First-principles data

When Ba2Sb2O2Se3 [C2/m] is calculated with GW (G₀W₀@r2SCAN), the calculated VBM–CBM gap is 1.74 eV. We ran r²SCAN on WSI [F-43m, no. 216] and found that its bandgap (r2SCAN, SOC not included) is 1.33 eV. We ran r²SCAN on Pd3ZnSb [P2_1/m, no. 11] and found that its ħω_p is 5.36 eV, its rms Fermi velocity ⟨v_F²⟩^(1/2) is 6.92 ×10⁵ m/s, its product of resistivity and mean free path is 12.4 ×10⁻¹⁶ Ω m², its plasma frequency along the direction where it is lowest is 4.15 eV, its largest principal plasma frequency is 6.42 eV and its ρλ product along the best axis is 8.81 ×10⁻¹⁶ Ω m². When Mg5CuAu4 [P4/mmm, no. 123] is calculated with r²SCAN, the C11 is 109 GPa, the C12 is 77.7 GPa, the C13 is 79.9 GPa, the C33 is 109 GPa, the C44 is 58.4 GPa and the C66 is 60.3 GPa. When Mn2Pd3In [Cmmm, no. 65] is calculated with r²SCAN, the σ_abs/V for a small spherical nanoparticle in water at λ = 400–700 nm is 13 μm²/μm³ and the σ_abs/V for a small spherical nanoparticle in water at λ = 700–1350 nm is 5.1 μm²/μm³. We ran r²SCAN on Pt12In3Sb [P4/mmm, no. 123] and found that its Bader partial charge averaged over Pt sites is -0.38 e, its Bader partial charge averaged over In sites is 1.14 e and its Bader partial charge averaged over Sb sites is 1.09 e. When Li7(NH)3(NH2) [Pna21] is calculated with r²SCAN, the electron effective mass m* is 0.56 m_0. When MgAu2Zn2Ga2 [C2/m] is calculated with r²SCAN, the Au 5d partial density of states at the Fermi level per eV per Au atom is 0.060, the Zn 3d partial density of states at the Fermi level per eV per Zn atom is 0.005, the Ga 4s partial density of states at the Fermi level per eV per Ga atom is 0.060 and the Ga 4p partial density of states at the Fermi level per eV per Ga atom is 0.32.